the study of a defect (r²SCAN, against HSE06's band edges) gives N on O's site in hexagonal InGaO3 [P63/mmc] a classical barrier for nonradiative carrier capture of 0.80 eV, a photon energy at the acceptor emission maximum of 1.80 eV and a defect formation enthalpy at mid-gap E_F under the growth conditions most favourable to the defect of 2.08 eV.